Simulation summary

NiHfBr6 (space group P-31c)
functional: hybrid DFT (HSE06)
computed least direct gap: 3.72 eV
computed band gap with spin-orbit coupling: 3.58 eV

Ba2N2S (space group C2/c)
functional: r²SCAN+rVV10
shear modulus: 26.8 GPa
Young's modulus: 67.7 GPa
Poisson ratio: 0.26
density: 4.60 g/cm³
hydrostatic bulk modulus: 47.7 GPa
universal anisotropy index: 1.7

Y3NiSe2 (space group Immm)
functional: DFT (r2SCAN)
nearest neighbours (Y–Ni): 2.70 Å
nearest neighbours (Y–Se): 2.90 Å

LaMgMnSi2 (space group I-4m2)
functional: DFT (r2SCAN)
states at the Fermi level: 0.28 per eV per atom

SrPtO3 (space group Cmcm)
functional: GW (G₀W₀@r²SCAN)
computed band gap: 2.75 eV

Sr2Pt3Ga5 (space group Ibam)
functional: DFT (r2SCAN)
electrons per atom (filled shells, Pt 5d): 9.0
band centre from the Fermi level (filled shells, Pt 5d): -3.54 eV
electrons per atom (filled shells, Ga 4s): 1.2
band centre from the Fermi level (filled shells, Ga 4s): -6.49 eV
electrons per atom (filled shells, Ga 4p): 2.3
band centre from the Fermi level (filled shells, Ga 4p): -3.17 eV

La3Mg4Rh4 (space group Immm)
functional: DFT (r2SCAN)
resistivity times mean free path along worst axis: 32.5 ×10⁻¹⁶ Ω m²

TiCrCo2 (space group P4/mmm)
functional: DFT (r2SCAN)
nearest neighbours (Cr–Co): 2.53 Å
nearest neighbours (Ti–Co): 2.53 Å

Ta4Nb2Ga3C3 (space group C2/c)
functional: DFT (r2SCAN)
nearest neighbours (Ta–C): 2.17 Å
nearest neighbours (Nb–C): 2.19 Å
nearest neighbours (Ta–Ga): 2.81 Å

AgGaAl (space group C2/m)
functional: DFT (r2SCAN)
absorption of a small sphere in water (400 to 700 nm): 7.2 μm²/μm³
absorption of a small sphere in water (700 to 1350 nm): 2.6 μm²/μm³

MgCo6Ge6 (space group Immm)
functional: DFT (r2SCAN)
unscreened plasma energy of free electrons: 3.96 eV
least unscreened plasma energy over polarisations: 1.84 eV
lowest plasmon: 18.90 eV
sunlight absorbed by an opaque piece: 47 %
daylight through a 10 nm film: 32 %
width of hyperbolic range: 0.55 eV

Ta6CrRu3 (space group P21/m)
functional: DFT (r2SCAN)
states at Fermi level with spin-orbit coupling: 0.32 per eV per atom
cohesive energy with spin-orbit coupling: 7.00 eV/atom

MoSeS (space group P-6m2)
functional: r²SCAN+rVV10
mean Bader basin volume (Mo): 13.1 Å³
mean Bader basin volume (Se): 23.3 Å³
mean Bader basin volume (S): 21.6 Å³

Pa2OBr8 (space group Immm)
functional: r²SCAN+rVV10
electron density of states mass: 22 m_e
effective density of conduction states at 300 K: 2.6e+21 per cm³
distance to the next conduction band: 0.00 eV
hole mass: 3.3 m_e
hole density of states mass: 5.8 m_e
effective density of valence states at 300 K: 3.5e+20 per cm³

La2AgAl7 (space group P4mm)
functional: DFT (r2SCAN)
mean Bader basin volume (La): 23.7 Å³
mean Bader basin volume (Ag): 30.0 Å³
mean Bader basin volume (Al): 19.1 Å³

Ca2Ni3PtSb4 (space group P-4m2)
functional: DFT (r2SCAN)
volume: 20.4 Å³/atom

BaBiSb (space group P21/m)
functional: r²SCAN+rVV10
states at Fermi level with spin-orbit coupling: 0.12 per eV per atom

Ca2Sb (space group P4/nmm)
functional: hybrid DFT (HSE06)
computed band gap: 0.00 eV

B-V2O5
functional: DFT (r2SCAN)
electron mass (at 14° from a): 0.64 m_e
electron mass (along b): 2.4 m_e
electron mass (at 14° from the normal to the ab plane): 11 m_e

La3FeSiS7 (space group P63)
functional: DFT (r2SCAN)
largest spin moment within a sphere: 2.86 μB
mean spin splitting in the top 1 eV of filled states: 0.008 eV
mean spin splitting in the bottom 1 eV of empty states: 0.009 eV
best other order less best altermagnet: 0.0 meV per magnetic atom

Li7AmO6 (space group R3)
functional: DFT (r2SCAN)
net magnetic moment: 0.29 μB/atom

TlHgSbTe3 (space group Cmc21)
functional: r²SCAN+rVV10
formation energy: -0.20 eV/atom

Sc5Al2 (space group R-3m)
functional: DFT (r2SCAN)
absorption of a small sphere in water (400 to 700 nm): 18 μm²/μm³
absorption of a small sphere in water (700 to 1350 nm): 5.9 μm²/μm³

C10H12N4O2SZn (space group P-1)
functional: r²SCAN+rVV10 shifted to the HSE06 gap
refractive index at 589 nm (at 33° from b): 1.62
refractive index at 589 nm (at 20° from c): 1.96
refractive index at 589 nm (at 32° from a): 2.46

Ta2Pd3Pt2 (space group C2/m)
functional: DFT (r2SCAN)
states at Fermi level with spin-orbit coupling: 0.45 per eV per atom

CaNi2O4 (space group P-1)
functional: r²SCAN+U
mean Bader charge (Ca): 1.59 e
mean Bader charge (Ni): 1.43 e
mean Bader charge (O): -1.11 e

MgGaAlO4 (space group Imma)
functional: DFT (r2SCAN)
bulk over shear modulus: 1.77
longitudinal sound speed: 8.86 km/s
transverse sound speed: 5.03 km/s
mean sound speed: 5.59 km/s
Debye temperature: 782 K
minimum lattice thermal conductivity: 2.3 W/(m K)

BiC3N3H6S6 (space group P-1)
functional: r²SCAN+rVV10 shifted to the HSE06 gap
refractive index at 589 nm (at 50° from a): 2.23
refractive index at 589 nm (at 37° from b): 2.47
refractive index at 589 nm (at 40° from a): 2.60

Ba6Ru2ON6 (space group R-3)
functional: DFT (r2SCAN)
mean Bader basin volume (Ba): 26.4 Å³
mean Bader basin volume (Ru): 21.3 Å³
mean Bader basin volume (O): 15.3 Å³
mean Bader basin volume (N): 17.2 Å³

Tl2SeBr2Cl4 (space group I4/m)
functional: r²SCAN+rVV10
hole mass (in the ab plane): 2.0 m_e
hole mass (along c): 1.8 m_e

Sr2Pd4In3Ge (space group P-4m2)
functional: DFT (r2SCAN)
electrons per atom (filled shells, Ge 4s): 1.5
band centre from the Fermi level (filled shells, Ge 4s): -8.39 eV
electrons per atom (filled shells, Ge 4p): 3.0
band centre from the Fermi level (filled shells, Ge 4p): -2.65 eV

Pb2OsO5(OH) (space group Cm)
functional: DFT (r2SCAN)
hole mass (at 9° from the normal to the bc plane): 1.1 m_e
hole mass (along b): 2.2 m_e
hole mass (at 9° from c): 17 m_e